First-principles data

BaAl₂Sn₂ (space group I4/mmm) by PET-OMat-S (machine-learned potential) => cell volume per atom 29 Å3/atom
Ba₃Ir₄Ge₁₆ (space group Fmmm), Y-for-Ba substitution (Y_{Ba}) (18-fold site), substituted fraction x = 1/6 by MGGAC => electronic DOS in a window of about ±0.4 eV centered on the Fermi energy 0.407 states/eV per atom
fergusonite GdNbO₄ by MACE-MPA-0 (machine-learned potential) => cell volume per atom 13 Å3/atom
CaBi₂S₄ (space group R3̄m) by HSE06+D3 => lattice parameter a 4.014 Å, unit cell dimension c 38.35 Å, ρ_calc 5.459 g/cc, avg. NN distance rNN 2.759 Å, average spacing between neighboring layers 12.78 Å
K4PtP2 (space group R-3m), neutral Pt-on-P antisite, 28-atom cell, from the pure elements by r2SCAN meta-GGA => formation enthalpy 1.8 eV
In3GaAs4 (space group Pm-3m) by DFT (PBEsol) => cell volume per atom 22 Å3/atom
TiAgAl2 (space group I-4m2), neutral Ag-on-Al antisite (site 1 of 2), 36-atom cell by r2SCAN meta-GGA => electronic DOS in a window of about ±0.4 eV centered on the Fermi energy 0.759 states/eV per atom
SiSbSe₃ (space group R3̄) by rev-vdW-DF2 => computed bandgap energy 0.3 eV
NiWO₄ (space group P2/c), Sb-for-W substitution (Sb_{W}), substituted fraction x = 1/4 by r²SCAN+rVV10 (remark: not the ground state; doubtful: it includes the strain energy of another functional's geometry) => ΔE_sub 4.4 eV
ScNi₉Ge₂ (space group P4/mmm), Sn-for-Ge substitution (Sn_{Ge}), substituted fraction x = 1/8 by DFT (PBEsol) => electronic DOS in a window of about ±0.4 eV centered on the Fermi energy 0.809 states/eV per atom
HfCoNiIn (space group F4̄3m), Pd-for-Ni substitution (Pd_{Ni}), substituted fraction x = 1/8 by DFT (PBEsol) => ΔE_sub -0.4 eV
ordered CoGa₀.₈Al₀.₂(101) surface (space group P4/mmm), 8.3 Å slab by HSE06 hybrid DFT (remark: doubtful) => electron work function 4.2 eV
NbMoN (space group P4/nmm) by HISS => electronic DOS in a window of about ±0.2 eV centered on the Fermi energy 0.239 states/eV per atom
Zr₂TiMoC₄ (space group P1̄), Si-for-C substitution (Si_{C}) (next to 2 Mo, 1 Ti and 3 Zr), substituted fraction x = 1/16 by r2SCAN meta-GGA => lattice parameter a 3.263 Å, b 5.595 Å, unit cell dimension c 5.566 Å, mean distance between the dopant and its 6 nearest neighbours 2.516 Å, volume change per atom 3.615 %
Cr₂AlC (space group R3m) by r2SCAN meta-GGA => lattice parameter a 2.820 Å, unit cell dimension c 19.02 Å
InGa₅Te₄S₂ (space group Cm), 2D sheet, 3-layer-thick film by HSE06+D3(BJ) (remark: doubtful) => electron affinity 3.9 eV
WCo₂Pt (space group I4̄m2) by DFT (PBEsol) => electronic DOS in a window of about ±0.4 eV centered on the Fermi energy 0.980 states/eV per atom, spin polarisation near the Fermi level -32.58 %, maximum atom-resolved spin moment 0.955 μ_B
La₂AgCu₃ (space group Fmmm), Au-for-Ag substitution (Au_{Ag}), substituted fraction x = 1/6 by N12 => electronic DOS in a window of about ±0.4 eV centered on the Fermi energy 0.810 states/eV per atom
FrRb₂Br₃ (space group P3̄m1), neutral Fr vacancy (V_{Fr}), calculated in a cell of 24 atoms by DFT (PBEsol) => total spin magnetic moment of the cell 0.980 μ_B, maximum atom-resolved spin moment 0.081 μ_B
Hf₂PtPb (space group P4/mmm) by HSE06 hybrid DFT => computed bandgap energy 0.0 eV
Si2C (space group Cm), N substituting for C (site 3 of 4), 8.33% N by HISS => electronic DOS in a window of about ±0.4 eV centered on the Fermi energy 0.077 states/eV per atom
V₃W₃Mo (space group P1̄), Ti-for-Mo substitution (Ti_{Mo}), substituted fraction x = 1/4 by MACE-MPA-0 (machine-learned potential) => ΔE_sub 0.3 eV
YScCu₂Ga₂(112̄0) surface (space group P3̄m1), 6.4 Å slab by HSE12 => electronic DOS in a window of about ±0.2 eV centered on the Fermi energy 0.487 states/eV per atom
Sc₄In₃N₇ (space group Imm2), Al-for-In substitution (Al_{In}) (site 3 of 3), substituted fraction x = 1/6 by r2SCAN meta-GGA => lattice parameter a 3.207 Å, b 4.542 Å, unit cell dimension c 22.34 Å, mean distance between the dopant and its 6 nearest neighbours 2.146 Å, volume change per atom -2.572 %
PbSn₂Te₃(100) surface (space group Immm), 4.5 Å slab by WC (remark: doubtful: it includes the strain energy of another functional's geometry) => surface energy γ 0.3 J m⁻²
KFeO₃ (space group R3̄m) by DFT (PBEsol) => cell volume per atom 13 Å3/atom
WIr₃ (space group Pm3̄m), Ta-for-W substitution (Ta_{W}), substituted fraction x = 1/8 by MS2 (remark: doubtful: it includes the strain energy of another functional's geometry) => ΔE_sub -1.7 eV
NbMoSi₂C₄ (space group P3m1) by r²SCAN+SOC => electronic DOS in a window of about ±0.4 eV centered on the Fermi energy 0.443 states/eV per atom
Sr3As2 (space group Immm) by r²SCAN+SOC => average electron effective mass 0.19 mₑ
Ga₄Al₄P₇As (space group Cm), Si-for-P substitution (Si_{P}) (site 6 of 7), substituted fraction x = 1/21 by DFT (PBEsol) => ΔE_sub 2.4 eV
Cu3Au-type PtNi₃, Hf-for-Ni substitution (Hf_{Ni}), substituted fraction x = 1/24 by optPBE-vdW => electronic DOS in a window of about ±0.4 eV centered on the Fermi energy 1.531 states/eV per atom, spin polarisation near the Fermi level -39.70 %, total spin magnetic moment of the cell 13.96 μ_B, maximum atom-resolved spin moment 0.638 μ_B
ordered Ga₀.₅Al₀.₅Sb(100) surface (space group Pmn2₁), 13.0 Å slab by HSEsol+SOC => electron affinity 3.8 eV